## LiHS in Ama2, no. 40
SevenNet-0 (machine-learned potential) results
energy relative to the Pcca structure: -2.250 meV/atom